Simulation summary

Formula & Symmetry & Functional & Result \\
\hline
Hf$_2$TiInB$_4$ & P-6m2 & DFT (PBEsol) & density 9.66 g/cm³; energy above competing phases 28 meV/atom; states at Fermi level 0.26 per eV per atom \\
Mg$_{10}$N & P-3m1 & r2SCAN meta-GGA & density 1.88 g/cm³; energy above competing phases 69 meV/atom; cohesive energy 2.13 eV/atom; states at Fermi level 0.35 per eV per atom \\
Pb7Sb2F20 & P21/m & r2SCAN+rVV10 & density 7.32 g/cm³; energy above competing phases 22 meV/atom; cohesive energy 4.11 eV/atom \\
NiPd$_3$Si$_4$ & P2$_1$/m & r2SCAN meta-GGA & density 7.22 g/cm³; energy above competing phases 37 meV/atom; cohesive energy 4.93 eV/atom; states at Fermi level 0.26 per eV per atom \\